Simulation summary

Calculations on AuClF in C2/c with HSE06+D3(BJ) yield a DOS near EF (about ±0.4 eV) of 0.256 states/eV per atom and a formation energy referenced to the Cmce phases of AuF₂ and AuCl₂ of -4.862 meV atom⁻¹.
With DFT-PBEsol, we obtain for SnGe3 in P3m1 a DOS near EF (about ±0.4 eV) of 0.180 states/eV per atom.
With SOGGA, we obtain for CoAgAl₃ in P3m1, #156 a DOS near EF (about ±0.4 eV) of 0.315 states/eV per atom.
With DFT-HSE06, we obtain for a Cr_Ge center in WGe₂ in I4/mmm, #139 (1 out of 18) a DOS near EF (about ±0.4 eV) of 0.217 states/eV per atom, a spin polarization near the Fermi level of 26.38 %, a total spin moment per cell of 2.664 Bohr magnetons and a largest atomic spin magnetic moment of 3.515 Bohr magnetons.
With DFT (LDA), we obtain for CoSn₂ in I4/mcm, #140 a DOS near EF (about ±0.4 eV) of 0.527 states/eV per atom.
Calculations on Ni substituting for Cu in La2Rh3CuAl4 in P-4m2 (1 in 4) with DFT-PBEsol yield a DOS near EF (about ±0.4 eV) of 0.728 states/eV per atom.
Calculations on a neutral v_Nb center in NbV₅Mo₂ in I4/mmm, #139 (32-atom supercell) with DFT-HSE06 yield a DOS near EF (about ±0.4 eV) of 0.981 states/eV per atom.
With rVV10, we obtain for a Bi_Se center (site 3 of 5) in NbMo₃S₃Se₅ in Cm, #8 (1 out of 10) a DOS near EF (about ±0.4 eV) of 0.482 states/eV per atom.